TASK run on H interstitial near the Si2N2O–Si(001) interface, 4.5 Å into the amorphous Si2N2O from interface 2, bonded to 1 N at charge +1, bonded to 2 Si at charge -1 (remark: one site in one model; its depth differs with its charge; the same calculation in HSE06 missed its lab check) finished: U_eff (q = 0) = -4.57 eV
DD-PBE0 run on interstitial O in amorphous In-Ga-Zn oxide (In:Ga:Zn = 3:2:1), at a site where it rests at charge 0 as a peroxide ion, with O bonded to Ga at 1.94 Å, Ga at 2.00 Å, and O bonded to Zn at 1.97 Å, Zn at 2.35 Å (remark: a learned potential made the glass; not checked against measurements, and a related check on crystals missed; a single hole may be bound too weakly; one site in one model) finished: effective correlation energy U = -0.31 eV
TASK run on model 2 of the SiO2/Si(111) interface, Si dangling bond (backed by three Si, a centre of the Pb family) near the interface, 1.1 Å into the Si from interface 2 (remark: one site in one model; the same calculation in HSE06 failed its lab check) finished: U_eff (q = 0) = 0.92 eV
HISS run on peroxide defect formed by hole self-trapping (charge state +2) in a-In2O3, on atoms within a few Å of an O site at the top of the valence band, originally bonded to In at 2.06 Å, In at 2.10 Å, In at 2.12 Å (remark: a learned potential made the glass; not checked against measurements, and a related check on crystals missed; a single hole may be bound too weakly; one site in one model; includes a lasting rearrangement of the glass) finished: effective correlation energy U = 0.17 eV